DFT results

- low-density non-crystalline InGaZnO4 (mass density 5.53 g/cm³), Zn atom (bonded to 5 O; to 4 O without the defect; 2.33 Å from the defect) at interstitial H (charge -1; as a hydroxyl; nearest metals Zn at 2.3 Å, In at 2.6 Å, Zn at 2.9 Å, In at 2.9 Å and Ga at 2.9 Å): r²SCAN (remark: such values missed their lab check; a learned potential made the glass; metals trap two of the electrons, and in HSE06 such forms are almost never as stable as charge +1) quadrupole coupling C_Q of ⁶⁷Zn -15.2 MHz, field-gradient asymmetry η 0.24